Calculated properties

diffusion of the interstitial H along the Σ5 (210)[001] symmetric tilt grain boundary in rock-salt TiN by RPBE (remark: not checked against measurements) -> defect formation energy at the boundary minus that of the same defect in bulk TiN -2.49 eV
Cu in Fm-3m, randomly placed Zr atoms on Cu sites, 5.8 per 100 lattice sites by LDA on PBEsol geometries -> electronic density of states at the Fermi energy, N(EF) 0.38 states/(eV atom)
C in Fd-3m, Mg–vacancy defect pair (Mg_C–Vac_C), net spin 1 μB at charge +1 and 0 μB at charge 0 by r²SCAN (remark: the spin is unsure; may be a broken-symmetry spin state; this method missed its lab check) -> ε(0/1+) − Ev 0.06 eV, Ec − ε(0/1+) 4.29 eV
orthorhombic (Pca2_1) HfO2(001) ferroelectric capacitor with W(110) electrodes at zero bias, 8 cation planes thick, bcc W strained to fit the film, abrupt single-domain model, polarization counted from cubic fluorite, with 1/2 O removed for each outermost cation at its top interface, polarized away from the top interface by TASK on r²SCAN+rVV10 geometries (remark: the same calculation in HSE06 missed its lab check) -> electron injection barrier at the electrode from which the polarization points away 2.31 eV, EC − EF at the interface that the polarisation points towards 2.91 eV, hole barrier Φh at the interface with negative bound polarization charge 3.55 eV, Schottky barrier for holes ΦBp (P toward the contact) 2.96 eV
sinoite (Si2N2O), Al–O defect pair (Al_Si–O_N), in its lowest form at each charge by HSE (remark: the supercell may bias an open shell's anisotropy; not checked against measurements) -> gradient of formation energy against tensile biaxial strain, (001) plane, charge +1, p-type limit (EF at VBM) -20 meV/%, slope of defect formation energy vs. tensile strain, uniaxial stress along [100], charge +1, Fermi level at the valence band edge -23 meV/%
Ta in Im-3m, N at a vacancy trap site, vacancies in equilibrium, under 1 bar each of NH3 and H2, if no compound forms by PBEsol on rescaled r²SCAN geometries (remark: not checked against measurements; beyond the dilute limit, so only a formal value) -> log₁₀ ceq (dissolved N atoms per host atom, T = 800 °C) -1.8
diamond-cubic Ge in Fd-3m, interstitial vanadium (V, which isn't a vacancy), at the measured lattice, charge +2, spin 3/2, about Td symmetry, nucleus: V with 10 Ge at 2.58 to 2.86 Å, part of the defect and with the most spin by HSE -> net unpaired spin inside the atomic Voronoi polyhedron 2.624 electrons, spin-up minus spin-down s occupation in the atom's PAW sphere 0.021 electrons, p-orbital spin population in the atom's PAW sphere 0.022 electrons, d contribution to the site's PAW-sphere spin magnetisation 2.366 electrons
monoclinic (P21/c) Hf0.5Zr0.5O2 with Se on 6.25% of the anion sites, stress-free, one quasi-random Hf16Zr16O60Se4 cell by r²SCAN+rVV10 (remark: not checked against measurements) -> energy referenced to the polar Pca21 structure -75.0 meV per formula unit
silicon-doped BAs (F-43m) with a dopant concentration of 5.7×10²⁰ atoms/cm³ (1.56% of the arsenic replaced), periodic array of neutral dopants, at the undoped r2SCAN lattice, no spin-orbit coupling by r²SCAN (remark: the same calculation in HSE06 missed its lab check) -> hole optical mass from rigid-band filling of the pure host to the same carrier concentration 0.327 m_0, unscreened ħω_p (undoped host, rigid bands, same hole concentration) 1.55 eV
aminated monoclinic HfO2(001) covered with bridging NH2 (3.8 per nm²) and bridging OH (3.8 per nm²), band of the wag of NH2 bonded to two Hf (mixed with the Mo-O stretch of O bonded to Hf and Mo; one mode per cell) at the reacting site after the step N-H* + MoO2Cl2 → N-MoO2Cl* + HCl, 1.1 nm² cell by r²SCAN+rVV10 (remark: not checked against measurements; the product may have lower forms) -> out-of-plane IR intensity per cell 21 km/mol
the reaction Si2Cl6* → SiCl2SiCl3* + Cl* on Ni-terminated δ-Ni2Si(100) (axes b < a < c) precovered with 3.8 CO per nm², 1.05 nm² cell by harmonic transition-state theory on rev-vdW-DF2 (remark: this method missed its lab check on clean surfaces' barriers; the layer rearranges into a higher form than its reference, and a lower one may exist; DFT didn't follow the whole path; may be too fast, as any rise to the separated fragments isn't counted) -> log10 of the rate constant of the forward reaction in s⁻¹ at 200 °C 7.2, log10 of the rate constant of the forward reaction in s⁻¹ at 300 °C 8.0, log10 of the rate constant of the forward reaction in s⁻¹ at 400 °C 8.5
reaction Ir(C2H4)2(Cp)* → Ir(C2H4)(Cp)* + C2H4* on Ir(211) precovered with 1.6 (Cp) per nm², 1.82 nm² cell by r²SCAN+rVV10//rev-vdW-DF2 (remark: the same calculation in rev-vdW-DF2 missed its lab check on clean surfaces' barriers; the clean surface was searched harder than the layer; the clean surface's value is doubtful) -> change in transition-state energy from the clean surface, with both energies relative to the gas 2.18 eV
4H-SiC, Ru interstitial defect, 4H polytype, charge +1, spin 1/2, about Cs symmetry, nucleus: Si with 4 C at 1.86 to 1.93 Å and 1 Ru at 2.63 Å, 2.63 Å from the atom with the most spin by DD-PBE0 on HSE06 geometries -> net unpaired spin inside the atomic Voronoi polyhedron 0.009 electrons
otherwise H-terminated Si(110), band of the bend of SiH bonded to Ge and two Si (mixed with the wag of PH2 bonded to Ge; 3 modes per cell) at the reacting site after the step PH3(g) → PH2* + H* (at two bonded surface atoms (bare Ge and bare Ge)), 1.3 nm² cell by rev-vdW-DF2 (remark: not checked against measurements; the product may have lower forms) -> out-of-plane IR intensity per cell 5.0 km/mol
reaction Sc(MeCp)3* → Sc(cyclo[C(CH2)CHCHCHCH])(MeCp)2* + H* on Al/Sc-terminated Al3Sc(111) precovered with 2.0 (MeCp) per nm², 2.03 nm² cell by RPBE//rev-vdW-DF2 (remark: the surface itself rearranges) -> change in transition-state energy from the clean surface, with both energies relative to the gas 0.96 eV
zircon-type ZrSiO4, La–H defect pair (La_Zr–H_i), charge +2, spin 1, about C1 symmetry, nucleus: La with 8 O at 2.32 to 2.48 Å and 1 H at 2.67 Å, part of the defect, 4.73 Å from the atom with the most spin by r²SCAN on HSE06 geometries (remark: the defect's images may have set the spin's place; the isotropic part lacks core polarization) -> isotropic part of the ¹³⁹La hyperfine tensor 28.4 MHz, anisotropic ¹³⁹La hyperfine coupling constant b (A∥ = a + 2b) 10.6 MHz
gaseous SeCl3, name: selenium trichloride by G0W0@ωB97X-D3(BJ)//ωB97X-D3(BJ) (remark: not checked against measurements) -> binding energy of occupied level 13, counted from the highest, with levels of like energy grouped 21.6 eV, binding energy of occupied level 14, counted from the highest, with levels of like energy grouped 22.2 eV, binding energy of occupied level 15, counted from the highest, with levels of like energy grouped 25.1 eV, binding energy of occupied level 16, counted from the highest, with levels of like energy grouped 25.4 eV, binding energy of occupied level 17, counted from the highest, with levels of like energy grouped 27.8 eV
elementary step HfI* → Hf* + I* on Hf/N-terminated HfN(100) by rev-vdW-DF2 -> Hf-I separation at the saddle point for the dissociating bond 4.45 Å, imaginary frequency of the transition state (magnitude, rigid slab) 6 cm-1, net Bader charge on the adsorbate in the activated complex -0.36 e, zero-point energy contribution to the forward activation barrier -0.01 eV
Ta2Si in I4/mcm, freestanding NW (wire axis ∥ [110], D = 0.48 nm), 10 atoms per repeat, as Ta6Si4, 300 K, current along the wire by r²SCAN (remark: not checked against measurements; magnetic here, unlike the bulk, perhaps spuriously; another spin state competes) -> ballistic Landauer conductance 1.57 G₀, G_ballistic/A 0.664 ×10¹⁵ S/m², area-normalized ballistic conductance relative to bulk 1.62, CRTA conductivity divided by the bulk value at identical τ 2.75, relative contribution of the majority spin channel to the total ballistic conductance 63 %
gaseous GaF3(py), name: trifluoro(pyridine)gallium by binary-encounter-Bethe (BEB) theory on G0W0 levels//ωB97X-D3(BJ) (remark: not checked against measurements) -> σ_ion (total, electron impact, 100 eV) 18.1 Å², σ_ion (total, electron impact, 200 eV) 15.6 Å², σ_ion (total, electron impact, 500 eV) 9.99 Å², σ_ion (total, electron impact, 1000 eV) 6.31 Å²
GeO2-covered Ge(001), O atom (bonded to 1 H at 1.01 Å and 2 Ge at 1.89 to 1.98 Å; bonded to the added H; 0.6 Å into the amorphous GeO2 from the interface) at interstitial H (charge +1; 1.0 Å into the amorphous GeO2 from the interface) in a stack by r²SCAN ΔSCF on HSE06 geometries (remark: atoms' shifts narrowly missed their lab check; one small model of the interface) -> EB − ⟨EB⟩ for O 1s (average taken inside the amorphous GeO2 without the defect) 1.54 eV
La2Hf2O7 (amorphous), reaction La-O + NH3 → La-NH2 + H-O of one molecule with one La-O bond, at one 2.55 Å bond picked as typical, with the attacked La bonded to 8 O, and the leaving O to 1 Hf and 3 La at angles of 90°, 102° and 103° to the bond by PBE0-D3(BJ) on r²SCAN+rVV10 geometries (remark: a learned potential made the glass) -> calculated band gap Eg at Γ of the pristine host (no molecule present) 6.05 eV, calculated band gap Eg of the simulation cell (Γ point, product) 5.90 eV
amorphous In-Ga oxide (In:Ga = 1:5), Ga atom (bonded to 4 O; 3.21 Å from the defect) at interstitial H (charge -1; as H on metal; nearest metals Ga at 1.6 Å, Ga at 1.7 Å, Ga at 2.7 Å, Ga at 3.1 Å and Ga at 3.1 Å) by r²SCAN (remark: such values missed their lab check; a learned potential made the glass; usually not the lowest form at this charge) -> ⁷¹Ga NMR quadrupolar coupling parameter C_Q 13.7 MHz, asymmetry parameter of the nuclear quadrupole interaction 0.20
amorphous SiO2 surface carrying 4.1 × 10¹⁴ OH/cm², band of the Si-O stretch of O bonded to C and Si (mixed with the symmetric Si-O stretch of O bonded to two Si; O-C stretch of CH3 bonded to O; 2 modes per cell) at the reacting site after the step O-H* + Si(nPr)(OMe)3 → O-Si(OMe)3* + C3H8, 1.5 nm² cell by rev-vdW-DF2 (remark: not checked against measurements; one small patch, and a learned potential made the glass; the product may have lower forms) -> out-of-plane IR intensity per cell 12 km/mol
gas-phase proton-transfer reaction SiH3N(CH3)2 + CH3SH → SiH3SCH3 + HN(CH3)2 by PBE0-D3(BJ)//ωB97X-D3(BJ) -> H(products) − H(reactants) at 298 K -9.9 kJ mol⁻¹
antiferrodistortive SrTiO3, vacant Ti site, net spin 1 μB at charge -3 and 0 μB at charge -4 by HSE (remark: one charge is never the lowest (negative U); depends on the cell's size; may include a distortion of the host itself; such barriers missed their lab check, and real ones can be far lower) -> classical electron-capture energy barrier from the crossing of the configuration-coordinate curves, initial charge -3 0.14 eV
reactant complex of the gas-phase ligand exchange Ti(N(CH3)2)3Cp + Zn(C2H5)2 → Ti(N(CH3)2)2(C2H5)Cp + Zn(N(CH3)2)(C2H5), singlet by r²SCAN-D4//ωB97X-D3(BJ) (remark: not checked against measurements) -> 298 K enthalpy referenced to the isolated reactants -34.1 kJ mol⁻¹
SiClF3(ads) → SiF3(ads) + Cl(ads) on clean Si-terminated ZrSi2(021), axes c < a < b by harmonic transition-state theory on RPBE//rev-vdW-DF2 (remark: DFT didn't follow the whole path) -> log10 of the reverse reaction rate per site in s⁻¹ at unit coverages and 300 °C -6.1, base-10 logarithm of the reactive sticking coefficient at 300 °C -15.1
HfSiO4-covered Si(001), O atom (bonded to 1 Si at 1.67 Å and 2 Hf at 2.11 to 2.30 Å; 5.2 Å from the defect's centre; 3.2 Å into the amorphous HfSiO4 from the interface) at an O vacancy (charge +2; 2.8 Å into the amorphous HfSiO4 from the interface) in a stack by PBEsol ΔSCF on HSE06 geometries (remark: atoms' shifts narrowly missed their lab check; one small model of the interface; a final state kept from drawing electrons into an empty level) -> XPS binding-energy shift of O 1s from the same atom's defect-free value 1.51 eV, initial-state term of ΔEB(O 1s) relative to the same atom in the defect-free model 1.69 eV, core-hole screening contribution to the O 1s shift with respect to the same atom in the absence of the defect -0.18 eV
Ni2Al3 in P-3m1, interstitial B, B takes a site of Ni and pushes that atom out, under 1 bar each of B2H6 and H2, if no compound forms by r²SCAN+rVV10 on rescaled r²SCAN geometries (remark: not checked against measurements; the lowest interstitial has a host atom off its site, which may take a high barrier to reach; in the undisturbed crystal it would dissolve less, bind to vacancies more strongly and perhaps move faster) -> log₁₀ ceq (dissolved B atoms per host atom, T = 100 °C) -13.7, log₁₀ ceq (dissolved B atoms per host atom, T = 400 °C) -4.8
amorphous In-Ga-Zn oxide (In:Ga:Zn = 2:1:3), O atom (bonded to 2 In and 1 Zn; 3.79 Å from the defect) at interstitial H (charge -1; as a hydroxyl; nearest metals Zn at 2.4 Å, Zn at 2.5 Å, Ga at 2.5 Å, In at 2.8 Å and Ga at 3.0 Å) by LAK on r²SCAN geometries (remark: such values missed their lab check; a learned potential made the glass; metals trap two of the electrons, and in HSE06 such forms are almost never as stable as charge +1; includes a lasting rearrangement of the glass) -> C_Q (e²qQ/h) of ¹⁷O 4.78 MHz
CdTe, P–P defect pair (P_Te–P_Te), charge +2, C1 symmetry, local vibrational mode: the 6th highest of 7 found about its light atoms by r²SCAN -> kinetic energy distribution (KED) fraction for one cadmium atom 2.60 Å from the defect's phosphorus 0.05, kinetic energy distribution (KED) fraction for one tellurium atom 2.59 Å from the defect's phosphorus 0.02, vibration angle from a ⟨111⟩ direction for one of the two defect P atoms 17 °